1. CdI2-type hafnium(IV) sulfide, nitrogen replacing sulfur, -1% biaxial strain in the (0001) plane, 1/18 doping: PBE+D3(BJ) cell parameter a 3.569 Å, c-axis lattice parameter 5.673 Å, mean distance between the dopant and its 3 nearest neighbours 2.041 Å, volumetric strain based on volume per atom -1.816 %